the gas-phase ligand exchange WOF4 + SiCl4 → WOClF3 + SiCl3F | r²SCAN-D4//ωB97X-D3(BJ) (remark: not checked against measurements) | heat of reaction ΔH at 298 K -27.2 kJ/mol
the gas-phase oxidative addition Ir(C2H4)(acac) + CH3OH → IrH(C2H4)(CH3O)(acac), acac: acetylacetonate | PW6B95-D3(BJ)//ωB97X-D3(BJ) (remark: the same calculation in ωB97M-V missed its lab check on transition metals' reaction enthalpies) | heat of reaction ΔH at 298 K -109.5 kJ/mol
the gas-phase ligand exchange Rh(hfac)(CO)2 + SiH(CH3)3 → RhH(CO)2 + Si(CH3)3(OC(CF3)(CHC(CF3)(O))), hfac: hexafluoroacetylacetonate | r²SCAN-D4//ωB97X-D3(BJ) (remark: not checked against measurements) | heat of reaction ΔH at 298 K 104.5 kJ/mol
MoF5 + SiHCl3 → Mo(SiCl3)F4 + HF (silylation, gas phase) | PBE0-D3(BJ)//ωB97X-D3(BJ) (remark: not checked against measurements) | heat of reaction ΔH at 298 K 67.3 kJ/mol
exchange reaction ZrH2Cl2(g) + BH3(g) → ZrH3Cl(g) + BH2Cl(g) | r²SCAN-D4//ωB97X-D3(BJ) (remark: not checked against measurements) | heat of reaction ΔH at 298 K 122.3 kJ/mol
the gas-phase protolysis Sc(OH)2Br + H2O → Sc(OH)3 + HBr | PW6B95-D3(BJ)//ωB97X-D3(BJ) (remark: the same calculation in ωB97M-V missed its lab check on transition metals' reaction enthalpies; a structure keeps a stray imaginary mode) | heat of reaction ΔH at 298 K 52.5 kJ/mol
exchange reaction Ti(CH3)Cl3(g) + AlI3(g) → TiCl3I(g) + Al(CH3)I2(g) | r²SCAN-D4//ωB97X-D3(BJ) (remark: not checked against measurements) | heat of reaction ΔH at 298 K -23.5 kJ/mol
exchange reaction Ta(CH3)3Br2(g) + Al(CH3)3(g) → Ta(CH3)4Br(g) + Al(CH3)2Br(g) | CCSD(T)//ωB97X-D3(BJ) (remark: not checked against measurements) | heat of reaction ΔH at 298 K 19.9 kJ/mol
gas-phase ligand exchange SiH2Br2 + SiH4 → 2 SiH3Br | PBE0-D3(BJ)//ωB97X-D3(BJ) (remark: not checked against measurements) | heat of reaction ΔH at 298 K 3.8 kJ/mol